Simulation summary

| formula | symmetry | case | theory | remark | ionization energy [eV] |
|---|---|---|---|---|---|
| Rb$_{2}$NiCl$_{5}$(1 0 0) slab | I4mm, tetragonal | film thickness 17.6 Å | vdW-DF2 | - | 6.71 |
| Y$_{2}$NiZnO$_{6}$(11-20) slab | R-3, rhombohedral | film thickness 5.4 Å | LDA | - | 6.40 |
| Tl$_{2}$SeI$_{4}$(1 0 1) slab | I4/mmm, tetragonal | film thickness 5.9 Å | TASK | - | 5.58 |
| BiF$_{2}$Cl | - | slab cut parallel to the (001) plane, roughly 14 angstroms thick, using the ordered phase's crystallographic axes, outermost fluorine atoms replaced by bromine | r2SCAN | - | 7.79 |
| lisiguangite (CuPtBiS$_{3}$) | - | (0 0 1) surface, film thickness 12.5 Å | vdW-DF2 | - | 5.29 |
| SrNiTeO$_{6}$(11-20) slab | P312, trigonal | film thickness 7.5 Å | PBEsol | doubtful: the cells may be in different spin or electronic states, so their differences needn't come from the stated change | 6.04 |
| PbSnPo$_{2}$(11-20) slab | R-3m, rhombohedral | film thickness 9.2 Å | MS0 | - | 4.41 |
| Sr$_{2}$AsCl(11-20) slab | R-3m, rhombohedral | film thickness 8.9 Å | PBEsol | - | 3.58 |
| ordered Hg$_{0.75}$Zn$_{0.25}$Se$_{0.5}$Te$_{0.5}$(11-20) slab | R3m, rhombohedral | film thickness 6.6 Å | PBEsol | - | 5.17 |
| Li$_{3}$CuCl$_{4}$(11-20) slab | R3m, rhombohedral | film thickness 7.6 Å | PBEsol | - | 5.19 |
| Rb2ReBr6 | Fm-3m | (110) surface, 11.1 Å film | HISS | not the ground state | 7.39 |
| CaFAt | P4/nmm, tetragonal | isolated sheet, 3-layer-thick film | HSEsol | - | 6.33 |
| orthorhombic KCN(0 0 1) slab | Pmmn, orthorhombic | film thickness 10.5 Å | LDA | - | 6.31 |
| InMnF$_{3}$(1 0 0) slab | C2/m, monoclinic | film thickness 10.8 Å | r2SCAN | not the ground state | 4.72 |
| Pb$_{4}$SnSe$_{2}$Te$_{3}$(0 1 0) slab | Imm2, orthorhombic | film thickness 6.3 Å | LDA | - | 4.62 |
| Sn2Te5 | C2/m | (010) surface, 10.7 Å film | WC | - | 4.53 |
| LaCuS2 | P3m1 | (11-20) surface, 10.1 Å film | r2SCAN+rVV10 | - | 4.10 |
| CoAsO4 | C2/m | sheet, 1 layer | r2SCAN | - | 7.81 |
| Cu2HfS3 | P21/m | (010) surface, 7.3 Å film | r2SCAN | - | 5.29 |
| NaBi2NbO6 | P21/c | (010) surface, 12.1 Å film | HSE06 | - | 6.38 |
| ordered LaP$_{0.5}$As$_{0.5}$(11-20) slab | R-3m, rhombohedral | film thickness 4.3 Å | vdW-DF-C09 | - | 3.48 |
| Rb5Cl4I | C2/m | (100) surface, 20.5 Å film | LDA | - | 4.50 |
| InI$_{2}$(0 0 1) slab | Pnna, orthorhombic | film thickness 11.0 Å | HSE06 | - | 6.67 |
| Ag$_{2}$SnSe$_{3}$(0 1 0) slab | Cmc2$_{1}$, orthorhombic | film thickness 3.7 Å | HLE16 | - | 6.74 |
| YHOSe(0 1 0) slab | P2$_{1}$/m, monoclinic | film thickness 11.8 Å | HISS | - | 5.71 |
| Bi$_{2}$O$_{2}$S(1 0 0) slab | Pnnm, orthorhombic | film thickness 3.8 Å | LDA | - | 5.25 |
| α-HGaO$_{2}$(0 1 0) slab | Pnma, orthorhombic | film thickness 7.4 Å | TASK | - | 6.82 |
| BaMgBiH(11-20) slab | P3m1, trigonal | film thickness 4.8 Å | r2SCAN | - | 3.77 |
| MgSe$_{2}$(0 0 1) slab | C2/m, monoclinic | film thickness 9.7 Å | MS0 | - | 5.46 |
| CaMg2S3 | P-3m1 | (10-10) surface, 9.8 Å film | HSE06 | - | 4.88 |
| SrHN(0 0 1) slab | Cmcm, orthorhombic | film thickness 16.3 Å | optB88-vdW | - | 2.93 |
| RbAgO2 | C2/c | (100) surface, 13.1 Å film | HSE06 | - | 5.20 |